{"compound": "AcFBrI", "system": "neutral I-on-Br antisite in a sheet, 36-atom cell", "method": "vdW-DF2", "remark": "doubtful", "electron affinity [eV]": 3.32}
{"compound": "BiSbS3", "space_group": "C2/m", "system": "ultrathin sheet, 1L", "method": "vdW-DF2", "electron affinity [eV]": 5.51}